Computed values

Q: What does HISS give for a C vacancy near the interface of SiO2 on 4H-SiC(11-20) (3.8 Å into the 4H-SiC from interface 2, at a site bonded to 4 Si) (remark: one site in one model; includes a wider rearrangement of the stack; the same calculation in HSE06 missed its lab check)?
A: The thermodynamic charge-state transition energy (+2/0) measured from the valence band top of 4H-SiC is 1.45 eV.